First-principles data

compound & symmetry & system & functional & remark & computed minimum vertical band gap [eV] \\
\hline
Al$_2$NP & #51 & - & rev-vdW-DF2 & doubtful: the cells may differ in a second way, such as a distortion that only some of them made, so their differences needn't come from the stated change & 0.326 \\
Ga$_2$MgTe$_4$ & #111 & - & MS2 & - & 0.991 \\
PdPtSe2O6 & P-1 & -3% uniaxial strain along [001] & DFT-HSE06 & - & 2.782 \\
Ga$_2$In$_2$PSb$_3$ & #115 & - & DFT-HSE06 & - & 0.419 \\